Task: estimate the PET-OMAD-S (machine-learned potential) result for Bi2NTi6 in P-3m1 (remark: without LO-TO splitting).
Answer: highest zone-center phonon 573 cm-1

Task: estimate the HISS result for a (100)-oriented surface of NbRu2Ta2W in Cmmm (d_slab = 6.7 Å).
Answer: computed band gap 0.00 eV

Task: estimate the SevenNet-0 (machine-learned potential) result for CaCd2O6Te in R3.
Answer: bulk modulus 110 GPa

Task: estimate the r2SCAN+SOC result for Ca2Pd3Sb in P63/mmc.
Answer: density of states within about 0.4 eV of the Fermi level 0.476 states/eV per atom

Task: estimate the TM result for a (010)-oriented surface of FePRe in Pnma (d_slab = 3.7 Å).
Answer: work function 3.90 eV

Task: estimate the HSE06 result for Ba2F6Mg in I4/mmm.
Answer: lattice constant a 4.043 Å, lattice constant c 16.53 Å, density 5.075 g/cm³, mean distance to the nearest neighbour 2.245 Å and mean distance from Ba to its 12 nearest neighbours 2.911 Å

Q: What does PBEsol give for a (11-20)-oriented surface of C2SeTeZr4 in P-6m2 (d_slab = 6.9 Å)?
A: The surface energy is 2.01 J/m2.

Task: estimate the PBEsol result for a (101)-oriented surface of Fe4GaTi5 in P4/mmm (d_slab = 5.7 Å).
Answer: surface energy 2.79 J/m2

Q: What does PBEsol give for IrLaRhSb2 in P4/nmm?
A: The volume is 21.4 Å³/atom.

Task: estimate the WC result for a (100)-oriented surface of AgAlCu in P21/m (d_slab = 8.2 Å) (remark: doubtful: it includes the strain energy of another functional's geometry).
Answer: surface energy 1.40 J/m2

Q: What does r²SCAN give for Br substituting for Cl in a sheet of ScOCl (1 in 8)?
A: The ionization potential is 8.25 eV.

Task: estimate the mBEEF result for a nickel dopant on a manganese site in CoMn3 in P63/mmc (on 1 of 18 sublattice sites) (remark: doubtful: it includes the strain energy of another functional's geometry).
Answer: substitution energy -0.38 eV

Task: estimate the LDA result for NbSe6Sn2Te2Zr in Pm.
Answer: density of states within about 0.4 eV of the Fermi level 0.319 states/eV per atom

Experimentally, AlAu (monoclinic B31, P21/m) has a band gap of 0 eV (metallic, no gap).
Q: What does OFR2 give for AlAu in Pnma?
A: The computed band gap is 0.00 eV.

Task: estimate the HSE06 result for the (110) surface of VCo4Al5 in P4/mmm (4.0 Å film).
Answer: work function 4.51 eV

Q: What does r2SCAN+rVV10 give for Br substituting for Se (next to 3 In) in In3GaSe2S2 in Pm (12.5% Br)?
A: The computed widest gap near the Fermi level is 0.988 eV and the computed gap between filled and empty levels is 0.000 eV.

Task: estimate the r2SCAN+SOC result for a (110)-oriented surface of half-Heusler MgPdSb (d_slab = 6.6 Å).
Answer: density of states within about 0.2 eV of the Fermi level 0.641 states/eV per atom

Q: What does HSEsol give for a tin dopant on a silicon site in Ge3Si in Pmmn (x_Sn = 25%)?
A: The computed widest gap near the Fermi level is 0.591 eV and the computed gap between filled and empty levels is 0.591 eV.

Task: estimate the PBEsol result for a neutral vacancy on the tin sublattice (site 2 of 3) in Ca2CoSn8 in P4/mmm (33-atom supercell, elemental reference states).
Answer: formation energy 0.77 eV

Task: estimate the SevenNet-l3i5+D3(BJ) (machine-learned potential) result for Cl6Cu2Sn in R3.
Answer: shear modulus (Hill average) 7.44 GPa, Young's modulus (Hill average) 19.67 GPa, elastic constant C11 40.65 GPa, elastic constant C12 23.41 GPa, elastic constant C13 7.40 GPa and elastic constant C33 22.62 GPa

Q: What does mBEEF give for a neutral S-on-Mo antisite (next to 5 S and 1 Se) in TiMo3S7Se in Pm (24-atom cell, from the pure elements) (remark: doubtful: it includes the strain energy of another functional's geometry)?
A: The formation energy is 6.12 eV.

Q: What does MACE-MPA-0 (machine-learned potential) give for KMo2Rb5Se8 in P-42m?
A: The volume is 36.2 Å³/atom.

Task: estimate the HSE06+D3(BJ) result for a neutral vacancy on the sulfur sublattice (site 5 of 5) in S7SeSn2Zr2 in Pm (simulation box of 24 atoms).
Answer: computed widest gap near the Fermi level 1.075 eV and computed gap between filled and empty levels 1.075 eV

Task: estimate the r2SCAN+D3(BJ) result for a (110)-oriented surface of CLa4Se3 in P2/c (d_slab = 10.7 Å) (remark: doubtful: it includes the strain energy of another functional's geometry).
Answer: surface energy 0.99 J/m2